{"formula": "amorphous InGaZnO4 of low density (5.24 g/cm³)", "case": "Ga atom (with a share of the trapped electrons; neighbours O at 1.90, 1.90 and 1.93 Å; nearest metal Ga at 2.44 Å; 1.62 Å from the defect) at an O vacancy (charge 0; the missing O was bonded to 2 Ga and 1 Zn; nearest metals Ga at 1.5 Å, Ga at 1.6 Å, Zn at 1.9 Å, Zn at 3.1 Å and Ga at 3.7 Å)", "xc": "r²SCAN", "remark": "a learned potential made the glass", "excess s-electron population in the atomic sphere over that of the same atom in the absence of the defect": 0.09}
{"formula": "amorphous InGaZnO_x (In/Ga/Zn molar ratio 2/1/1)", "case": "Ga atom (with a share of the trapped electrons; neighbours O at 1.89, 1.93, 2.01 and 2.31 Å; nearest metal Zn at 2.73 Å; 1.78 Å from the defect) at an O vacancy (charge 0; the missing O was bonded to 1 In, 1 Ga and 2 Zn; nearest metals In at 1.5 Å, Ga at 1.8 Å, Zn at 1.8 Å, Zn at 2.8 Å and Ga at 3.7 Å)", "xc": "r²SCAN", "remark": "a learned potential made the glass", "excess s-electron population in the atomic sphere over that of the same atom in the absence of the defect": 0.07}